Calculated properties

B2GP-PLYP-D3(BJ)//ωB97X-D3(BJ) predicts that gaseous Ni(CO)4 (name: tetracarbonylnickel) (remark: this method's mean absolute error is over its lab check's limit; spin-contaminated; the ion is at best metastable) has an adiabatic electron affinity of -0.46 eV. r2SCAN-D4//ωB97X-D3(BJ) predicts that gaseous Cr(CO)4(PMe3) (name: tetracarbonyl(trimethylphosphine)chromium) (remark: not checked against measurements) has an adiabatic electron affinity of 1.78 eV and an anion vertical detachment energy of 2.10 eV.